PET-MAD-S 1.6 (machine-learned potential) predicts that ordered Sn0.25Si0.25Ge0.5 (P3m1) (+1% biaxial strain in the (0001) plane) has an energy relative to the unstrained cell of 2.143 meV/atom and a mean in-plane stress, positive in tension of 1.350 GPa. PET-MAD-S 1.6 (machine-learned potential) predicts that CaF2-type CoSi2 (-1.5% biaxial strain in the (110) plane) has an energy relative to the unstrained cell of 5.500 meV/atom and a mean in-plane stress, positive in tension of -4.907 GPa. r2SCAN+D3(BJ) predicts that ordered Sb2Se0.5Te2.5 (P1) (-0.5% biaxial strain in the (010) plane) has an energy relative to the unstrained cell of 0.296 meV/atom and a mean in-plane stress, positive in tension of -0.281 GPa. SevenNet-l3i5 (machine-learned potential) gives Pb3ZrTi2O9 (P4mm) (+3% biaxial strain in the (001) plane, other dimensions held) (remark: doubtful: it relaxed to a cell whose proportions differ from the given one's by over 8%) an energy relative to the unstrained cell of 18.85 meV/atom and a mean in-plane stress, positive in tension of 6.445 GPa.